Computed values

According to HSE06 on r2SCAN geometries, an O atom (bonded to 1 Ga and 2 Zn; 3.70 Å from the defect) at an O vacancy (charge 0; the missing O was bonded to 1 In and 2 Ga; nearest metals Ga at 1.5 Å, In at 1.9 Å, Ga at 2.7 Å, Zn at 3.2 Å and Zn at 3.3 Å) in low-density non-crystalline InGaZnO₄ (mass density 4.75 g/cm³) (remark: such values missed their lab check; a learned potential made the glass) has a quadrupole coupling C_Q of ¹⁷O of 4.86 MHz.